Calculated properties

compound  symmetry  functional  shortest distance from Hf to its first shell of neighbours [Å]  longest distance from Hf to its first shell of neighbours [Å]
Hf2S3Te  C2/m, No. 12  r²SCAN+D3(BJ)  2.518  2.551
Hf2TiSiO8  P2/m, No. 10  DFT-r2SCAN  2.021  2.108
HfZr3S8  C2/m, No. 12  r²SCAN+D3(BJ)  2.536  2.541